First-principles data

aqueous [WO2(C3H3O4)2(H2O)], distorted octahedral, singlet, ligand bound by 3 carboxyl O, protonated at carboxyl O ×2; ligand, in any protonation state: malonate by B3LYP-D4/C-PCM with no outer waters → highest harmonic frequency 3786 1/cm
NiSi [Pnma], migration of the F interstitial, on the way F takes a site of Si and pushes that atom out, at the highest saddle for diffusion along [010], F next to 2 Si and 2 Ni by r2SCAN (remark: rough, from a coarse k-mesh) → Ω_rel 12.3 Å3
unsupported (-111) nanosheet comprising 5 cationic layers of m-ZrO2 (P21/c), F substituted for O at 2 F per O, 2 O replaced per 44 Å² on each face by one-shot HSE06 on r2SCAN+rVV10 orbitals and geometries (remark: not checked against measurements) → surface formation energy (mean of both faces, relative to the crystal and free HF and H2O at 0 K) -0.3 J m-2, energy above the monoclinic bulk (space group P21/c), with HF and H2O referenced to the free molecules at 0 K -86.2 meV per cation, reaction energy relative to the bare film per O replaced by 2 F, consuming HF and releasing H2O (negative if favorable) -1.876 eV, IP − IP_bare (each from the bulk valence band edge and averaged over both faces) 1.48 eV
B substituting for Al at the 180° domain wall on (11-20) in wurtzite AlN, wall: armchair IDB, defect charge: 0, wall area per defect: 107 Å² by LDA on r2SCAN+rVV10 geometries (remark: not checked against measurements) → defect–domain-wall binding energy (positive = attractive) 0.191 eV, abs(ΔE) between the two domains 0.001 eV
amorphous InGaZnO4 (cooled at 3 K/ps), Zn atom (bonded to 4 O; 3.72 Å from the defect) at interstitial H (charge -1; as a hydroxyl; nearest metals Ga at 2.5 Å, Zn at 2.5 Å, In at 2.6 Å, In at 2.6 Å and Zn at 3.3 Å) by HSE06 on r2SCAN geometries (remark: such values missed their lab check; a learned potential made the glass; it may ionize in a larger cell; metals trap two of the electrons, and in HSE06 such forms are almost never as stable as charge +1) → ⁶⁷Zn quadrupolar coupling constant C_Q 16.5 MHz
neutral loss of N2 on electron ionization of gaseous Ru(CO)2(N2) (products: Ru(CO)2⁺ + N2 + 2 e⁻) by CCSD(T)//ωB97X-D3(BJ) (remark: not checked against measurements) → minimum energy thermochemically required for the reaction at 0 K 8.46 eV
Ti_6 on low-temperature (α) cristobalite SiO2(101), 4.9 F·nm⁻² by r2SCAN+rVV10 (remark: this method missed its lab check; reactions weren't searched for, so a lower one may exist) → energy of the surface-bond-breaking configuration relative to the lowest-energy intact configuration -2.02 eV
one Sr atom on defect-free freestanding single-layer 1T-PtS2 by RPBE on r2SCAN+rVV10 geometries (remark: the same calculation in r2SCAN+rVV10 missed its lab check) → adsorption energy at the most stable site, relative to the isolated atom (positive = bound) 2.11 eV, energy at the penetration transition state, referenced to the free atom 1.63 eV
monoclinic HfO2 [P21/c], N on O's site, on the 4e site with 3 Hf + 1 O neighbours at a mean 2.19 Å by r2SCAN with HSE06 band edges (remark: such peaks were too low in GaN; this method missed its lab check on levels) → PL peak position for radiative electron capture by the 0 charge state 2.54 eV
F/Si(100)-(2×1) with F-Si-Si-F dimers, etch step (*O)2(*SiF)SiF + F2(g) → (*O)2SiF2 + *SiF2 (F2 breaking the Si-Si dimer bond; O inserted in two of its back bonds), A_cell = 1.18 nm² by HSE06-D3(BJ)//r2SCAN+rVV10 (remark: its k-points omit Γ, so the gap may be too wide) → calculated energy gap Eg of the thin slab with its surface states prior to the reaction 2.03 eV, E_HOMO − E_vac of the slab before reaction -7.16 eV, lowest unoccupied level of the slab relative to the vacuum level before reaction -5.14 eV, calculated thin-slab band gap including surface states after the reaction step and removal of any gaseous product 2.04 eV, top of the slab's occupied states relative to vacuum at the end of the step, with any evolved gas removed -7.16 eV, vacuum-referenced energy of the slab's lowest unoccupied state after reaction and desorption of any volatile product -5.12 eV
the gas-phase dissociative electron attachment e⁻ + Hf(NH2)4 → Hf(NH2)3 + NH2⁻ by ωB97M-V//ωB97X-D3(BJ) (remark: not checked against measurements) → minimum energy thermochemically required for the reaction at 0 K 3.95 eV
alpha-Al2O3 [R-3c], H in an interstitial position, direction-averaged, q = +1, n_def = 1e20 cm⁻³, carrier-phonon scattering not included by HSE06 (partly with r2SCAN force constants) + T-matrix and Boltzmann transport (remark: the same calculation in r2SCAN missed its lab check on dopants that give free carriers; the defect's scattering is probably a little low) → lattice thermal conductivity at 300 K with a boundary scattering length of 20 nm 11.9 W/m·K, lattice thermal conductivity at 300 K with a boundary scattering length of 100 nm 19.7 W/m·K, lattice thermal conductivity at 300 K with a boundary scattering length of 1000 nm 29.1 W/m·K